Compound  System  Functional  Remark  Transition level above valence band of Si (+2/0) [eV]  Transition level above valence band of Si (+1/0) [eV]
an O vacancy near the interface of SiO2 on Si(001) (model 3)  0.4 Å into the amorphous SiO2 from interface 1  TASK  one site in one model; one charge is only metastable; the same calculation in HSE06 missed its lab check  -1.50  -3.06